Computed values

Formula & Space group & Functional & Result \\
\hline
monoclinic MnIr2Ga8 & #12 & r²SCAN & elastic tensor component C11 154 GPa; elastic tensor component C12 55.7 GPa; elastic tensor component C13 59.6 GPa; elastic tensor component C22 226 GPa; elastic tensor component C23 -3.6 GPa; elastic tensor component C33 226 GPa \\
pyrochlore Lu2Rh2O7 & - & r²SCAN & plasma frequency 1.53 eV; Fermi velocity vF (rms) 1.97 ×10⁵ m/s; electrical resistivity times electron MFP 43.0 ×10⁻¹⁶ Ω m²; degree of spin polarization of the current -100 % \\
orthorhombic CeScSe3 & #63 & r²SCAN & magnetic moment per atom 0.20 μ_B/atom \\
tetragonal ScGa2Ge & #123 & r²SCAN & enthalpy of formation -0.43 eV atom⁻¹ \\
1T-niobium ditelluride & #164 & r2SCAN+rVV10 & elastic tensor component C11 106 GPa; elastic tensor component C12 19.8 GPa; elastic tensor component C13 15.4 GPa; elastic tensor component C33 36.0 GPa; elastic tensor component C44 16.7 GPa; elastic tensor component C14 -7.1 GPa \\
orthorhombic Sr4GaMoO8 & #65 & r2SCAN+U & electric field gradient Vzz at Ga -4.90 ×10²¹ V/m²; ηQ(Ga) 0.03; magnitude of e²qQ/h at the Ga site 20.3 MHz; maximum gallium nuclear quadrupole resonance (NQR) frequency 10.1 MHz; electric field gradient Vzz at Mo 13.2 ×10²¹ V/m²; ηQ(Mo) 0.63 \\
tetragonal Y2ScAuN & #123 & r²SCAN & average QTAIM charge of Y 1.68 e; average QTAIM charge of Sc 1.50 e; average QTAIM charge of Au -2.82 e; average QTAIM charge of N -2.05 e \\
orthorhombic InGaSe3 & #36 & r2SCAN+rVV10 & b-axis hole effective mass 0.46 mₑ; hole eff. mass (a direction) 0.95 mₑ; hole effective mass along the c axis 2.0 mₑ \\
triclinic C15H8Br2N2 & #2 & HSE06 & calculated bandgap 3.25 eV \\
cubic Ba4Pa3VO12 & #229 & r²SCAN & optical absorption per unit volume of a small spherical particle in water between 400 and 700 nm 4.3 μm²/μm³; optical absorption per unit volume of a small spherical particle in water between 700 and 1350 nm 0.88 μm²/μm³ \\
tetragonal Hf4NbC4 & #87 & r²SCAN & optical absorption per unit volume of a small spherical particle in water between 400 and 700 nm 16 μm²/μm³; optical absorption per unit volume of a small spherical particle in water between 700 and 1350 nm 7.2 μm²/μm³ \\
AgInGa6 & Pmm2 & r²SCAN & volume 19.1 A^3/atom \\
monoclinic barium tellurate & #14 & r2SCAN shifted to the HSE06 gap & direct-transition absorption onset at α = 1 × 10⁴ cm⁻¹ 4.91 eV; calculated offset of the absorption onset above the band gap 0.68 eV; direct-transition absorption onset at α = 10 × 10⁴ cm⁻¹ 5.43 eV; direct absorption coefficient at 589 nm 0.00 per μm; ideal solar cell efficiency η (thickness L = 0.5 μm, direct absorption) 0.0 % \\
triclinic C7H8Br2 & #2 & HSE06 & calculated bandgap 2.70 eV \\
monoclinic Na3Cd2IrO6 & #12 & r²SCAN & Ir-projected spin moment magnitude from a calculation with spin-orbit coupling 0.75 μ_B; O-projected spin moment magnitude from a calculation with spin-orbit coupling 0.10 μ_B \\
tetragonal TiMnPd14 & #123 & r²SCAN & μ_0M_s 0.28 T; spin polarization at EF -22 % \\
Ra2Sc2O5 & Pbam & r²SCAN & closest Sc–O contact distance 1.97 Å; closest Ra–O contact distance 2.79 Å \\
monoclinic Co2RhIrSe8 & #10 & r²SCAN & magnetic moment per atom 0.30 μ_B/atom \\
A15 Nb3Ga & - & r²SCAN & niobium 4d occupation number per atom 4.2; centroid of the occupied Nb 4d PDOS (EF = 0) -1.91 eV; gallium 4s occupation number per atom 1.0; centroid of the occupied Ga 4s PDOS (EF = 0) -7.09 eV; gallium 4p occupation number per atom 2.3; centroid of the occupied Ga 4p PDOS (EF = 0) -2.70 eV \\
Cs3IF2 & Immm & r2SCAN+rVV10 & electric field gradient Vzz at I 1.18 ×10²¹ V/m²; ηQ(I) 0.65; magnitude of e²qQ/h at the I site 19.6 MHz; maximum iodine nuclear quadrupole resonance (NQR) frequency 5.50 MHz; electric field gradient Vzz at F -0.29 ×10²¹ V/m²; ηQ(F) 0.57 \\
triclinic C25H34O3 & #1 & r2SCAN+rVV10 & carbon 2p occupation number per atom 2.9; band center ε_2p − E_VBM of occupied C states -4.57 eV; hydrogen 1s occupation number per atom 0.7; band center ε_1s − E_VBM of occupied H states -5.02 eV; oxygen 2p occupation number per atom 4.3; band center ε_2p − E_VBM of occupied O states -4.57 eV \\
C18H20Cl6N2Si2 & P-1 & r2SCAN+rVV10 & calculated smallest valence-to-conduction band separation at the same k-point 3.30 eV \\
trigonal Ra3As2S8 & #164 & r2SCAN+rVV10 & arsenic 4s occupation number per atom 1.4; band center ε_4s − E_VBM of occupied As states -12.99 eV; arsenic 4p occupation number per atom 2.8; sulfur 3p occupation number per atom 4.9; band center ε_3p − E_VBM of occupied S states -1.81 eV \\
orthorhombic AgPb2NpS5 & #36 & r2SCAN+rVV10 & absolute difference between majority- and minority-spin VBM energies 0.06 eV; fully spin-polarised energy range at the bottom of the conduction band 0.99 eV \\
monoclinic Li2CeThSe4 & #10 & r²SCAN & magnetic moment per atom 0.00 μ_B/atom \\
orthorhombic potassium pentafluorotellurate & #57 & r²SCAN & elastic tensor component C11 24.1 GPa; elastic tensor component C12 9.8 GPa; elastic tensor component C13 13.9 GPa; elastic tensor component C22 19.9 GPa; elastic tensor component C23 10.5 GPa; elastic tensor component C33 30.3 GPa \\
hexagonal Gd3CoAlS7 & #173 & r²SCAN & bulk modulus K 65 GPa \\
orthorhombic HfTaMo & #38 & r²SCAN & mean Bader atomic volume of hafnium 15.7 Å³; mean Bader atomic volume of tantalum 20.1 Å³; mean Bader atomic volume of molybdenum 20.6 Å³ \\
Y2InGa & P4/mmm & r²SCAN & electric field gradient Vzz at Y 0.13 ×10²¹ V/m²; ηQ(Y) 0.00; electric field gradient Vzz at In -8.16 ×10²¹ V/m²; ηQ(In) 0.00; magnitude of e²qQ/h at the In site 152 MHz; maximum indium nuclear quadrupole resonance (NQR) frequency 25.4 MHz \\
tetragonal Au4Sn2BiSb & #139 & HSE06 & calculated bandgap 0.00 eV \\
orthorhombic La3P & #62 & r2SCAN+rVV10 & density of states at the Fermi energy 0.78 per eV per atom \\
tetragonal Mn2WGe & #139 & r²SCAN & CIELAB lightness L* 81; redness (a*) -1; CIELAB b* 5; CIELAB chroma C* 5 \\